NaCsPo (space group #129), (100) slab, film 13.4 angstroms in thickness by rSCAN → ionization energy 3.89 eV
ordered CdS0.4Se0.2Te0.4 (space group #8), (010) slab, film 6.5 angstroms in thickness by r2SCAN meta-GGA → ionization energy 5.76 eV
RhTeBr (space group P3m1), sheet, 2 layers by DFT-LDA (remark: doubtful) → ionization energy 4.64 eV
ordered In0.25Ga0.75Se0.875S0.125, two-dimensional (2D) nanosheet by r2SCAN meta-GGA → ionization energy 6.01 eV
Al2GaN2P (space group #156), (11-20) slab, film 8.3 angstroms in thickness by HISS → ionization energy 5.36 eV
SnWMoS6 (space group Cm), sheet, 1 layer by rVV10 → ionization energy 5.91 eV
molybdenum nitride trichloride (space group #2), two-dimensional (2D) nanosheet, 1L nanosheet by r2SCAN meta-GGA → ionization energy 8.04 eV
Cs2GeBr6 (space group #225), (110) slab, film 7.5 angstroms in thickness by HSE03 → ionization energy 7.03 eV
WLiNa3O5 (space group #2), (010) slab, film 11.4 angstroms in thickness by r2SCAN+D3(BJ) → ionization energy 4.64 eV
Rb2LiCrI6 (space group P-3m1), (10-10) surface, 6.8 Å film by DFT-LDA → ionization energy 5.10 eV
TaVO4 (space group #14), (010) slab, film 7.0 angstroms in thickness by r2SCAN meta-GGA → ionization energy 5.77 eV
copper germanate, neutral vacancy on the oxygen sublattice (site 2 of 3) in a sheet, cell size N_atoms = 30 by HSE12 (remark: not the ground state; doubtful) → ionization energy 7.34 eV
CdHgSSe (space group Pmn21), (100) surface, 8.5 Å film by HISS → ionization energy 6.62 eV
KRb2As (space group #194), (0001) slab, film 10.7 angstroms in thickness by r2SCAN meta-GGA → ionization energy 1.91 eV
BiSrLi (space group #129), (100) slab, film 9.6 angstroms in thickness by PBEsol+D3 → ionization energy 3.30 eV
SnSrF6 (space group #225), (001) slab, film 13.1 angstroms in thickness by PBEsol+D3(BJ) → ionization energy 8.70 eV
BiInSe3 (space group Pnma), (100) surface, 9.8 Å film by HSE06 hybrid DFT → ionization energy 6.51 eV
GeSSe (space group Pmm2), sheet, 2 layers by r2SCAN+D3(BJ) (remark: doubtful) → ionization energy 4.43 eV
uranyl fluoride (space group #166), two-dimensional (2D) nanosheet, layer count 3 by HISS+SOC → ionization energy 11.01 eV
BiAgBaS3 (space group #11), (100) slab, film 8.2 angstroms in thickness by r2SCAN meta-GGA → ionization energy 5.01 eV
ordered MoS0.5Se0.5Te (space group #12), two-dimensional (2D) nanosheet, 1L nanosheet by r2SCAN meta-GGA (remark: doubtful) → ionization energy 5.90 eV
bismuth vanadate (space group #5), (100) slab, film 12.6 angstroms in thickness by BLYP+U → ionization energy 7.52 eV
Al2InP2Sb (space group #119), (100) slab, film 6.2 angstroms in thickness by sX-LDA → ionization energy 5.24 eV
Pb3Sn3SeTe5 (space group P2/m), (110) surface, 11.6 Å film by DFT-LDA → ionization energy 4.64 eV
Pb2GaLiO6 (space group #162), (10-10) slab, film 4.7 angstroms in thickness by HSEsol → ionization energy 7.01 eV
ordered Mg0.5Cd0.5Te (space group #160), (11-20) slab, film 4.6 angstroms in thickness by HSE12 → ionization energy 6.31 eV
SnPb3Se4 (space group #123), (110) slab, film 9.1 angstroms in thickness by DFT-LDA → ionization energy 4.41 eV
ordered In0.75Ga0.25P (space group #121), (100) slab, film 11.5 angstroms in thickness by MS-PBEl → ionization energy 5.35 eV
Zn2AgBO4 (space group #121), (100) slab, film 7.1 angstroms in thickness by HSE06 hybrid DFT → ionization energy 7.36 eV
PdSeO3, P substituting for O (3-fold site) in a sheet, 1 in 18 by HSE06 hybrid DFT (remark: doubtful: it relaxed to a cell whose proportions differ from the given one's by over 8%) → ionization energy 5.92 eV
ordered AgTe0.5S0.5 (space group #36), (100) slab, film 4.4 angstroms in thickness by HSE12s (remark: doubtful: this k-mesh is coarse for a metal) → ionization energy 5.59 eV
Ba4SbI5 (space group #12), (100) slab, film 10.1 angstroms in thickness by r2SCAN+rVV10 → ionization energy 4.25 eV